Simulation summary

amorphous In-Zn oxide (In:Zn = 2:1), O atom (bonded to 3 In and 1 Zn; to 2 In and 2 Zn without the defect; 2.66 Å from the defect) at an O vacancy (charge +2; the missing O was bonded to 3 In; nearest metals In at 2.0 Å, In at 2.0 Å, In at 2.2 Å, In at 3.4 Å and In at 3.4 Å) by r2SCAN (remark: such values missed their lab check; a learned potential made the glass) -> ¹⁷O QCC (C_Q) -3.15 MHz, electric field gradient asymmetry parameter 0.20
amorphous 1:1:4 indium-gallium-zinc oxide, O atom (bonded to 4 Zn; 3.81 Å from the defect) at interstitial H (charge -1; as H on metal; nearest metals Zn at 1.6 Å, Zn at 1.8 Å, Zn at 2.7 Å, Zn at 3.0 Å and Ga at 3.1 Å) by r2SCAN (remark: such values missed their lab check; a learned potential made the glass; usually not the lowest form at this charge) -> ¹⁷O QCC (C_Q) 1.92 MHz, electric field gradient asymmetry parameter 0.74
amorphous 1:1:2 indium-gallium-zinc oxide, O atom (bonded to 4 Zn at 1.90 to 2.02 Å), quenched structure 8, no defects by r2SCAN (remark: such values missed their lab check; a learned potential made the glass) -> ¹⁷O QCC (C_Q) 3.16 MHz, electric field gradient asymmetry parameter 0.65
amorphous Ga-Zn oxide (Ga:Zn = 1:5), O atom (bonded to 1 Ga and 3 Zn; 2.95 Å from the defect) at an O vacancy holding one H (charge +1; as H on metal; the missing O was bonded to 1 Ga and 3 Zn; nearest metals Zn at 1.7 Å, Zn at 2.1 Å, Zn at 2.2 Å, Ga at 3.0 Å and Zn at 3.4 Å) by HSE06 on r2SCAN geometries (remark: such values missed their lab check; a learned potential made the glass) -> ¹⁷O QCC (C_Q) -4.08 MHz
amorphous gallium zinc oxide with an atomic Ga:Zn ratio of 1:1, O atom (bonded to 3 Ga; 3.37 Å from the defect) at an O vacancy holding one H (charge +1; as H on metal; the missing O was bonded to 2 Ga and 1 Zn; nearest metals Ga at 1.8 Å, Ga at 1.9 Å, Zn at 2.6 Å, Zn at 2.9 Å and Ga at 3.3 Å) by LAK on r2SCAN geometries (remark: such values missed their lab check; a learned potential made the glass) -> ¹⁷O QCC (C_Q) 5.09 MHz
amorphous indium gallium oxide with an atomic In:Ga ratio of 1:1, O atom (bonded to 1 In and 2 Ga; 2.78 Å from the defect) at interstitial H (charge -1; as a hydroxyl; nearest metals Ga at 2.3 Å, Ga at 2.6 Å, In at 2.6 Å, Ga at 2.6 Å and In at 2.7 Å) by r2SCAN (remark: such values missed their lab check; a learned potential made the glass; metals trap two of the electrons, and in HSE06 such forms are almost never as stable as charge +1; includes a lasting rearrangement of the glass) -> ¹⁷O QCC (C_Q) 6.09 MHz, electric field gradient asymmetry parameter 0.36
amorphous 3:1:1 indium-gallium-zinc oxide, O atom (bonded to 3 In and 1 Zn; 2.90 Å from the defect) at an O vacancy with one H 4.0 Å away (charge -1; as H on metal; the missing O was bonded to 2 In and 2 Zn; the metals nearest to the vacant site are Ga at 1.6 Å, In at 1.6 Å, Zn at 2.1 Å, Ga at 3.2 Å and Zn at 3.4 Å) by LAK on r2SCAN geometries (remark: such values missed their lab check; a learned potential made the glass; it may ionize in a larger cell; metals trap two of the electrons, and in HSE06 such forms are almost never as stable as charge +1) -> ¹⁷O QCC (C_Q) -2.19 MHz
amorphous indium gallium oxide with an atomic In:Ga ratio of 1:5, O atom (bonded to 3 Ga at 1.86 to 1.91 Å), quenched structure 3, no defects by r2SCAN (remark: such values missed their lab check; a learned potential made the glass) -> ¹⁷O QCC (C_Q) 6.80 MHz, electric field gradient asymmetry parameter 0.12
amorphous In-Ga-Zn oxide (In:Ga:Zn = 1:4:1), O atom (bonded to 2 Ga and 1 Zn; 3.48 Å from the defect) at interstitial H (charge +1; as a hydroxyl; nearest metals Ga at 2.3 Å, Ga at 2.6 Å, In at 2.7 Å, Zn at 3.0 Å and Ga at 3.2 Å) by LAK on r2SCAN geometries (remark: such values missed their lab check; a learned potential made the glass) -> ¹⁷O QCC (C_Q) 4.54 MHz
amorphous 1:2:1 indium-gallium-zinc oxide, O atom (bonded to 2 In, 1 Ga and 1 Zn; to 2 In and 1 Ga without the defect; 2.64 Å from the defect) at interstitial H (charge -1; as H on metal; nearest metals In at 1.7 Å, Ga at 2.5 Å, Ga at 3.1 Å, Ga at 3.1 Å and In at 3.2 Å) by r2SCAN (remark: such values missed their lab check; a learned potential made the glass; usually not the lowest form at this charge) -> ¹⁷O QCC (C_Q) 3.98 MHz, electric field gradient asymmetry parameter 0.47
amorphous indium gallium oxide with an atomic In:Ga ratio of 1:2, O atom (bonded to 2 In and 1 Ga; 3.79 Å from the defect) at an O vacancy (charge +2; the missing O was bonded to 3 In and 1 Ga; nearest metals Ga at 2.3 Å, In at 2.3 Å, In at 2.4 Å, In at 2.7 Å and Ga at 2.9 Å) by r2SCAN (remark: such values missed their lab check; a learned potential made the glass) -> ¹⁷O QCC (C_Q) 4.84 MHz, electric field gradient asymmetry parameter 0.67
amorphous In-Ga-Zn oxide (In:Ga:Zn = 2:3:1), O atom (bonded to 2 In and 1 Ga; 3.83 Å from the defect) at an O vacancy holding one H (charge -1; as H on metal; the missing O was bonded to 3 In; nearest metals In at 1.8 Å, In at 2.3 Å, In at 2.5 Å, Zn at 2.9 Å and Ga at 3.0 Å) by r2SCAN (remark: such values missed their lab check; a learned potential made the glass; metals trap two of the electrons, and in HSE06 such forms are almost never as stable as charge +1) -> ¹⁷O QCC (C_Q) 5.08 MHz, electric field gradient asymmetry parameter 0.53
amorphous indium zinc oxide with an atomic In:Zn ratio of 1:1, O atom (bonded to 3 In and 1 Zn; 3.22 Å from the defect) at an O vacancy with one H 2.3 Å away (charge -1; as H on metal; the missing O was bonded to 1 In and 3 Zn; the metals nearest to the vacant site are In at 1.5 Å, Zn at 1.7 Å, Zn at 1.9 Å, Zn at 2.4 Å and Zn at 3.4 Å) by LAK on r2SCAN geometries (remark: such values missed their lab check; a learned potential made the glass; it may ionize in a larger cell; metals trap two of the electrons, and in HSE06 such forms are almost never as stable as charge +1) -> ¹⁷O QCC (C_Q) 2.49 MHz
amorphous 10:1:1 indium-gallium-zinc oxide, O atom (bonded to 3 In; 3.38 Å from the defect) at interstitial H (charge -1; as H on metal; nearest metals Ga at 1.6 Å, In at 2.9 Å, In at 3.1 Å, Zn at 3.2 Å and In at 3.3 Å) by LAK on r2SCAN geometries (remark: such values missed their lab check; a learned potential made the glass; the structure isn't a minimum in HSE06; usually not the lowest form at this charge) -> ¹⁷O QCC (C_Q) 2.91 MHz
amorphous 3:2:1 indium-gallium-zinc oxide, O atom (bonded to 4 In at 2.09 to 2.36 Å), quenched structure 5, no defects by HSE06 on r2SCAN geometries (remark: such values missed their lab check; a learned potential made the glass) -> ¹⁷O QCC (C_Q) 1.49 MHz
low-density non-crystalline InGaZnO₄ (mass density 4.75 g/cm³), O atom (bonded to 2 In and 1 Ga; 3.88 Å from the defect) at an O vacancy with one H 4.3 Å away (charge +1; as H on metal; the missing O was bonded to 2 In and 1 Ga; the metals nearest to the vacant site are Ga at 1.9 Å, In at 2.4 Å, In at 2.9 Å, Zn at 3.3 Å and Zn at 4.0 Å) by HSE06 on r2SCAN geometries (remark: such values missed their lab check; a learned potential made the glass) -> ¹⁷O QCC (C_Q) 3.28 MHz